The (100) surface of Nb6IrSi (space group F4132) was studied in r2SCAN, where its surface energy equals 2.5 J/m2. Within r2SCAN+rVV10, the samarium nickel antimonide Sm6Ni15Sb10 (space group P63/m, No. 176) is found to have a shear modulus of 34 GPa and a Young's modulus of 93 GPa. Within r2SCAN, the (2 1 -3) facet of scandium titanium nitride Sc7Ti4N12 (space group P-1, No. 2) is found to have a work function of 2.9 eV. the cobalt scandium oxide CoScO3 (space group R3c, No. 161) was studied in r2SCAN+rVV10, where its volume equals 10 Å³/atom. MgBe2N2 (space group P-3m1) (temperature: 300, grain: 20, mass of: Mg, mass: 11.5) was studied in Boltzmann equation in the hybrid HSE06, with Mg's mass set to 11.5, where its mean lattice thermal conductivity in grains of 20 nm at 300 K by the Boltzmann equation in HSE06, with one element's mass changed equals 22.53 W/(m K). Within r2SCAN, dicopper sulfate (space group Fddd, No. 70) (element: O, hole: whole) is found to have a distance of the first peak above the first inflection of 2.8 eV. Tb2MnVO8 (space group I-4m2) was studied in r2SCAN (remark: 4f moments left out; the magnetic order is undecided), where its net magnetic moment equals 0.2 μB/atom. BaGa3AlThN6 (space group P1, No. 1) was studied in r2SCAN, where its net magnetic moment equals 0.0 μB/atom. intermetallic RbSnBi(1 1 1) (space group C2221, No. 20) was studied in r2SCAN, where its surface energy equals 0.2 J/m2. Within r2SCAN's bands fitted to HSE06's (with spin-orbit coupling), the thallium copper oxide TlCuO (space group P21/m, No. 11) is found to have a band gap of the bands used, in HSE06 with spin-orbit coupling of 1.67 eV. Within Boltzmann transport at a constant relaxation time (r2SCAN's bands fitted to HSE06's, with spin-orbit coupling), CdAlSbTe (space group R3m, No. 160) (temperature: 600, bands: hse06, doping: 19) is found to have a Seebeck coefficient with 10¹⁹ holes per cm³ at 600 K from the bands alone of 313 μV/K, a conductivity mass with 10¹⁹ holes per cm³ at 600 K of 0.47 mₑ, a complexity factor with 10¹⁹ holes per cm³ at 600 K of 1.3, a peak power factor with holes at 600 K for 10 fs of 15.6 μW/(cm K²), a peak power factor with holes at 600 K for 10 fs along the best axis of 16.6 μW/(cm K²) and a ratio of the best axis's peak power factor with holes at 600 K to the worst axis's at that doping of 1.2. Within Boltzmann equation in r2SCAN, AlSiAs (space group Pmn21, No. 31) (temperature: 300) is found to have a mean lattice thermal conductivity in r2SCAN at 300 K of 41.4 W/(m K), a lattice thermal conductivity in its worst direction at 300 K by the Boltzmann equation in r2SCAN of 28.42 W/(m K), a ratio of the best direction's lattice thermal conductivity to the worst's at 300 K by the Boltzmann equation in r2SCAN of 2.02, a mean width of the phonons, as a share of their frequency, at 300 K by the Boltzmann equation in r2SCAN of 0.29 % and a share of the lattice thermal conductivity that is tunnelling between modes at 300 K by the Boltzmann equation in r2SCAN of 0.53 %. Within r2SCAN, the tin tantalum sulfide SnTaS2 (space group R-3m, No. 166) is found to have a formation energy of -0.8 eV/atom. Within r2SCAN+rVV10, MgCd3Sb4 (space group Pc) (temperature: 300) is found to have a lattice thermal conductivity along c at 300 K by the Boltzmann equation in r2SCAN of 1.36 W/(m K). intermetallic Ta2ReRh (space group Fm-3m, No. 225) was studied in LDA, where its formation energy equals -0.3 eV/atom. Within r2SCAN+U, the rhodium tungsten oxide Rh2WO6 (space group P-31m, No. 162) is found to have a calculated least direct gap of 0.31 eV. Within r2SCAN+rVV10, the sodium niobium telluride NaNbTe2 (space group P63/mmc, No. 194) is found to have a formation energy of -0.8 eV/atom. the indium tin sulfide InSnS2 (space group P4/mmm, No. 123) was studied in r2SCAN+rVV10, where its width of the hyperbolic range of photon energy equals 0.00 eV, its chroma C* equals 2, its lightness L* equals 70, its redness a* equals -2, its yellowness b* equals -1 and its least plasma energy over polarisations equals 4.06 eV. SrMo2O7 (space group P21/c) was studied in r2SCAN, where its volume equals 16 Å³/atom. GeF3 (space group Pm-3m, No. 221) was studied in r2SCAN, where its spin polarisation of the current, negative for the minority spin equals 0.00 %, its lowest plasma frequency of any direction equals 4.11 eV, its highest plasma frequency of any direction equals 4.11 eV, its resistivity times mean free path equals 24.7 10⁻¹⁶ Ω m², its resistivity times mean free path, along the best axis equals 24.7 10⁻¹⁶ Ω m² and its resistivity times mean free path, along the worst axis equals 24.7 10⁻¹⁶ Ω m². Within r2SCAN, the lanthanum iron cobalt antimonide LaFe3CoSb12 (space group R-3, No. 148) is found to have a density of 7.99 g/cm³, an energy above competing phases of 35 meV/atom and a cohesive energy of 3.31 eV/atom. Within r2SCAN, the strontium iridium oxide SrIrO3 (space group R-3, No. 148) is found to have a density of 7.84 g/cm³, an energy above competing phases of 132 meV/atom, a cohesive energy of 5.20 eV/atom and a states at Fermi level of 0.08 per eV per atom. Within Boltzmann equation in r2SCAN+U, the copper beryllium aluminum oxide CuBe3AlO5 (space group P3m1, No. 156) (temperature: 300, grain: 20) is found to have a mean lattice thermal conductivity at 300 K by the Boltzmann equation in r2SCAN+U of 88.97 W/(m K), a lattice thermal conductivity in its worst direction at 300 K by the Boltzmann equation in r2SCAN+U of 34.42 W/(m K), a ratio of the best direction's lattice thermal conductivity to the worst's at 300 K by the Boltzmann equation in r2SCAN+U of 3.38, a mean width of the phonons, as a share of their frequency, at 300 K by the Boltzmann equation in r2SCAN+U of 0.64 %, a share of the lattice thermal conductivity that is tunnelling between modes at 300 K by the Boltzmann equation in r2SCAN+U of 0.19 % and a mean lattice thermal conductivity in r2SCAN+U at 300 K in grains of 20 nm of 23.4 W/(m K). Within r2SCAN, the calcium scandium oxide CaSc7O8 (space group Fm-3m, No. 225) is found to have a volume of 11 Å³/atom. diyttrium dioxide sulfide (space group P63/mmc, No. 194) was studied in HSE06, where its calculated least direct gap equals 4.13 eV. NaTiOF3 (space group Ama2, No. 40) was studied in r2SCANh, of the electrons alone, at long wavelengths, where its birefringence equals 0.292 and its refractive index equals 1.604. Sr2Bi2ZnTi3O12(1 1 0) (space group Cmm2, No. 35) was studied in r2SCAN, where its surface energy equals 1.0 J/m2. Within HSE06, CaLu3AlSiO9 (space group P21/c) is found to have a calculated band gap of 5.9 eV. Within r2SCAN, intermetallic MnNi2Al3 (space group P-3m1, No. 164) is found to have a shear modulus of 55 GPa and a Young's modulus of 147 GPa. Within r2SCAN, intermetallic CaAg5Cd (space group I-4m2, No. 119) is found to have a phonon-limited resistivity at 300 K along the best direction in r2SCAN of 8.16 μΩ cm, a ratio of the highest to the lowest resistivity by direction in r2SCAN of 1.25, a phonon-limited resistivity at 77 K by Ziman's formula in r2SCAN of 1.81 μΩ cm, a rise of the phonon-limited resistivity with temperature at 300 K in r2SCAN of 0.345 % per K, a Drude lifetime of the electrons at 300 K in r2SCAN of 18.4 fs and a plasma energy in r2SCAN of 5.51 eV. Within r2SCAN, ordered Sn0.75Ge0.25 (space group P-4m2, No. 115) is found to have a shear modulus of 29 GPa and a Young's modulus of 73 GPa. Within r2SCAN, LuHfAu4 (space group P4/mmm) is found to have a bulk modulus of 147 GPa.